DFT results

crystal, symmetry, functional, cell volume per atom [Å³/atom]
InSnICl₂, "P1, No. 1", r²SCAN+rVV10, 33.5
CeMgI₆, "P3̄1m, No. 162", r²SCAN+rVV10, 41.2
Tl₂AgGeBr₅, "Cmc2₁, No. 36", r²SCAN+rVV10, 30.4
MnFe₂Pt₅, "Cmmm, No. 65", r²SCAN, 14.5
K₃BaI₄, "P6₃/mmc, No. 194", r²SCAN+rVV10, 42.9
LaNiOs, "Imma, No. 74", r²SCAN, 17.9
ordered Hf₀.₅Zr₁.₅Cu, "P4mm, No. 99", r²SCAN, 19.1
BaRh₂Zn₂, "Fddd, No. 70", r²SCAN, 20.8